DFT results

[DFT-LDA] monoclinic ordered Ge0.5Si2.5N4 (Pm), S at the N position (site 1 of 8), 1 out of 24: lattice parameter a = 7.763 Å, lattice parameter b = 2.943 Å, ⟨d⟩ from the doped site to its 3 NNs = 2.102 Å, per-atom volume change ΔV/V0 = 3.349 %
[DFT (PBE)] rhombohedral Sn3MoS8 (R-3m), Br at the S position (next to 3 Sn), doped with 12.5% bromine: lattice parameter a = 7.721 Å, cell parameter along the c axis = 17.64 Å, ⟨d⟩ from the doped site to its 3 NNs = 2.967 Å, per-atom volume change ΔV/V0 = 5.231 %
[DFT (PBEsol)] HfTi4N5 (I4/m): lattice parameter a = 6.760 Å, cell parameter along the c axis = 4.281 Å
[DFT (PBE)] CoNi2Al2 (Imm2): lattice parameter a = 2.679 Å, lattice parameter b = 3.522 Å, cell parameter along the c axis = 12.78 Å, theoretical density = 6.343 g/cm³, mean NN distance = 2.416 Å, shortest nearest-neighbor distance = 2.377 Å
[DFT (PBEsol)] HgGeCl6, nanosheet: lattice parameter a = 6.408 Å, mean NN distance = 2.357 Å, z_max − z_min of the atomic positions = 2.741 Å, mean Cl NN distance = 2.313 Å
[DFT (PBE)] trigonal ordered CdS0.5Se0.5 (P3m1), In at the Cd position (next to 3 S and 1 Se), 1 out of 18: lattice parameter a = 4.306 Å, cell parameter along the c axis = 7.025 Å, ⟨d⟩ from the doped site to its 4 NNs = 2.649 Å, per-atom volume change ΔV/V0 = 1.011 %
[rev-vdW-DF2] WSnSe4 (P-6m2), Sb substituting for Se (next to 3 W), 6.25% Sb: lattice parameter a = 3.553 Å, cell parameter along the c axis = 12.57 Å, ⟨d⟩ from the doped site to its 3 NNs = 2.804 Å, per-atom volume change ΔV/V0 = -1.083 %
[DFT (PBEsol)] InAlAsSb (R3m): lattice parameter a = 3.885 Å, cell parameter along the c axis = 20.95 Å
[PBE+D3(BJ)] hexagonal MoTaS4 (P-6m2), Nb at the Ta position, 1 out of 4: lattice parameter a = 3.226 Å, cell parameter along the c axis = 12.00 Å, ⟨d⟩ from the doped site to its 6 NNs = 2.454 Å, per-atom volume change ΔV/V0 = -0.130 %
[DFT (PBEsol)] trigonal TaSi2C3 (P3m1): lattice parameter a = 3.157 Å, cell parameter along the c axis = 8.045 Å
[DFT (PBE)] orthorhombic Ag2Na3F5 (Immm), O at the F position (site 1 of 3), doped with 10% oxygen: lattice parameter a = 3.425 Å, lattice parameter b = 4.674 Å, cell parameter along the c axis = 17.53 Å, ⟨d⟩ from the doped site to its 6 NNs = 2.332 Å, per-atom volume change ΔV/V0 = -1.770 %
[PBE+D3(BJ)] hexagonal MoSeTe (P63mc), P at the Se position, 1 out of 8: lattice parameter a = 3.393 Å, cell parameter along the c axis = 12.90 Å, ⟨d⟩ from the doped site to its 3 NNs = 2.407 Å, per-atom volume change ΔV/V0 = -1.674 %